{"formula": "rhombohedral scandium tin nitride (Sc14Sn3N13)", "sg": "#166", "xc": "r2SCAN+rVV10", "net magnetization [μB per atom]": 0.0}
{"formula": "trigonal zirconium titanium carbide (Zr2TiC3)", "sg": "#164", "xc": "r2SCAN", "net magnetization [μB per atom]": 0.0}
{"formula": "monoclinic zinc hafnium nitride (ZnHf6N3)", "sg": "#11", "xc": "r2SCAN", "net magnetization [μB per atom]": 0.0}
{"formula": "Sc2IF5", "sg": "Pbam", "xc": "r2SCAN", "net magnetization [μB per atom]": 0.0}
{"formula": "SrSnBi2", "sg": "P4/mmm", "xc": "r2SCAN+rVV10", "net magnetization [μB per atom]": 0.0}
{"formula": "monoclinic copper scandium indium oxide (Cu5Sc3In2O10)", "sg": "#12", "xc": "r2SCAN", "net magnetization [μB per atom]": 0.0}
{"formula": "rhombohedral indium selenide (In3Se2)", "sg": "#166", "xc": "r2SCAN+rVV10", "net magnetization [μB per atom]": 0.0}
{"formula": "hexagonal strontium zirconium nitride (SrZr2N3)", "sg": "#186", "xc": "r2SCAN", "remark": "the magnetic order is undecided", "net magnetization [μB per atom]": 0.1}
{"formula": "Ca4SiTe2", "sg": "Pnma", "xc": "r2SCAN", "net magnetization [μB per atom]": 0.0}
{"formula": "orthorhombic calcium platinum oxide (CaPtO3)", "sg": "#63", "xc": "r2SCAN", "net magnetization [μB per atom]": 0.0}
{"formula": "triclinic Sb32O47Te", "sg": "#1", "xc": "r2SCANh", "net magnetization [μB per atom]": 0.0}
{"formula": "monoclinic scandium zirconium nitride (Sc2Zr3N6)", "sg": "#12", "xc": "r2SCAN", "net magnetization [μB per atom]": 0.0}
{"formula": "monoclinic MgCsSiTe3", "sg": "#14", "xc": "r2SCAN+rVV10", "net magnetization [μB per atom]": 0.0}
{"formula": "trigonal Ti7KC26S14", "sg": "#143", "xc": "r2SCAN+rVV10", "net magnetization [μB per atom]": 0.0}
{"formula": "orthorhombic Y5SiSe4", "sg": "#71", "xc": "r2SCAN", "net magnetization [μB per atom]": 0.0}
{"formula": "cubic Tb4Al13 intermetallic", "sg": "#229", "xc": "r2SCAN", "remark": "4f moments left out", "net magnetization [μB per atom]": 0.0}
{"formula": "LaNb4C4", "sg": "I4/m", "xc": "r2SCAN", "net magnetization [μB per atom]": 0.0}
{"formula": "trigonal magnesium copper germanide (Mg5Cu4Ge)", "sg": "#150", "xc": "r2SCAN", "net magnetization [μB per atom]": 0.0}
{"formula": "tetragonal lithium strontium iridium oxide (LiSr2IrO6)", "sg": "#87", "xc": "HSE06", "net magnetization [μB per atom]": 0.0}
{"formula": "rhombohedral iron zirconium bromide (FeZr6Br12)", "sg": "#148", "xc": "r2SCAN+rVV10", "remark": "the magnetic order is undecided", "net magnetization [μB per atom]": 0.1}
{"formula": "cubic lutetium sulfide (Lu2S3)", "sg": "#206", "xc": "r2SCAN", "net magnetization [μB per atom]": 0.0}
{"formula": "hexagonal platinum bismuth antimonide (Pt2BiSb)", "sg": "#187", "xc": "r2SCAN+rVV10", "net magnetization [μB per atom]": 0.0}
{"formula": "monoclinic lutetium vanadium carbide (Lu9V6C14)", "sg": "#12", "xc": "r2SCAN", "net magnetization [μB per atom]": 0.0}
{"formula": "trigonal Ac8Mg7Ir4 intermetallic", "sg": "#147", "xc": "r2SCAN+rVV10", "net magnetization [μB per atom]": 0.0}
{"formula": "monoclinic barium lanthanum thorium phosphide (Ba5LaTh25P32)", "sg": "#10", "xc": "PBEsol", "net magnetization [μB per atom]": 0.0}
{"formula": "Er2RhSi3", "sg": "Fddd", "xc": "r2SCAN", "remark": "4f moments left out", "net magnetization [μB per atom]": 0.0}
{"formula": "tetragonal AuCu16B15S32", "sg": "#81", "xc": "r2SCANh", "remark": "the magnetic order is undecided", "net magnetization [μB per atom]": 0.0}
{"formula": "GeSi2", "sg": "C2221", "xc": "r2SCAN+rVV10", "net magnetization [μB per atom]": 0.0}
{"formula": "Ru2Ta3O10", "sg": "P42/mnm", "xc": "r2SCANh", "remark": "the magnetic order is undecided", "net magnetization [μB per atom]": 0.1}
{"formula": "Bi2GeS4", "sg": "R-3m", "xc": "r2SCAN+D4", "net magnetization [μB per atom]": 0.0}
{"formula": "PtSb32O47", "sg": "P1", "xc": "r2SCANh", "net magnetization [μB per atom]": 0.0}
{"formula": "trigonal RuIr2 intermetallic", "sg": "#164", "xc": "r2SCAN", "net magnetization [μB per atom]": 0.0}